Calculated properties

Task: estimate the r2SCAN + spin-orbit coupling result for hole-type charge carriers in Cs2 Pd3 S4 (Fmmm, orthorhombic) (remark: The undoped crystal's own electrons and holes change the coefficient by 10 μV/K or more up to 10¹⁸ per cm³ at 900 K, and the second set's often at heavier doping and lower temperature too. Those values hang on the gap, and on giving electrons and holes the same relaxation time. r2SCAN usually makes a gap too narrow. HSE06 gives these bands a gap of 2.35 eV).
Answer: thermoelectric power at 900 K and a carrier density of 1e+18 cm⁻³ 724 μV/K, thermoelectric power at 900 K and a carrier density of 1e+19 cm⁻³ 618 μV/K, thermoelectric power at 900 K and a carrier density of 1e+20 cm⁻³ 421 μV/K and thermoelectric power at 900 K and a carrier density of 1e+21 cm⁻³ 226 μV/K

Q: What does HSE06 + spin-orbit coupling give for hole-type charge carriers in CH3NH3AsO2·H2O (P21, monoclinic)?
A: The thermoelectric power at 900 K and a carrier density of 1e+18 cm⁻³ is 680 μV/K, the thermoelectric power at 900 K and a carrier density of 1e+19 cm⁻³ is 482 μV/K, the thermoelectric power at 900 K and a carrier density of 1e+20 cm⁻³ is 283 μV/K and the thermoelectric power at 900 K and a carrier density of 1e+21 cm⁻³ is 91 μV/K.